DFT results

Q: What does r2SCAN give for the Zr2Al5Si (1 1 2) surface in C2/m, no. 12?
A: The E_surf is 1.55 J m-2.

Task: estimate the PBEsol result for the Os4AlSi3 (1 0 0) surface in Im-3m, no. 229.
Answer: E_surf 2.57 J m-2

Task: estimate the r2SCAN result for the TiMo2 (11-20) surface in P-3m1, no. 164.
Answer: E_surf 2.63 J m-2

Q: What does r2SCAN give for the Mn4CuGa2 (0 0 1) surface in I4/mmm, no. 139?
A: The E_surf is 1.49 J m-2.

Task: estimate the r2SCAN result for the Y2ZrBeB5 (10-12) surface in P-6m2, no. 187.
Answer: E_surf 1.83 J m-2

Task: estimate the PBEsol result for the SrSc3Te6 (0 0 1) surface in C2/m, no. 12.
Answer: E_surf 0.36 J m-2

Task: estimate the r²SCAN+rVV10 result for the BaCa2P2 (20-21) surface in P-3m1, no. 164.
Answer: E_surf 0.76 J m-2

Q: What does PBEsol give for the BaPd2Ge2 (1 0 3) surface in I4/mmm, no. 139?
A: The E_surf is 0.68 J m-2.